Calculated properties

Calculations on random substitution of aluminum by scandium in cubic scandium trialuminide (space group Pm-3m, no. 221) (mean over directions with stationary atoms, defect-to-lattice-site ratio 5.8:100, or 8% of the aluminum positions) with r2SCAN + Kubo-Greenwood on PBEsol geometries (remark: not checked against measurements) yield a residual electrical resistivity of 84.9 micro-ohm cm and a concentration-normalised residual resistivity of the defects of 15 μΩ cm per % of sites. Calculations on randomly distributed Rh vacancies in cubic rhodium aluminide (space group Pm-3m, no. 221) (mean over directions with stationary atoms, defect-to-lattice-site ratio 2.8:100, or 6% of the rhodium positions) with LDA + Kubo-Greenwood on PBEsol geometries (remark: not checked against measurements; the extrapolation to zero broadening is over 20% unsure) yield a residual electrical resistivity of 35.9 micro-ohm cm and a concentration-normalised residual resistivity of the defects of 13 μΩ cm per % of sites.